Calculated properties

According to RPBE, In diffusion along the Σ5(310)[001] STGB in fcc Cu (remark: the same calculation in r2SCAN missed its lab check) has a ΔE_sub of In relative to the most stable In state there of 0.00 eV, an energy of substitutional In paired with an Cu-site vacancy, relative to the lowest-energy In state there of 0.31 eV and an energy of interstitial or interstitialcy In above the most favourable In configuration there of 0.24 eV.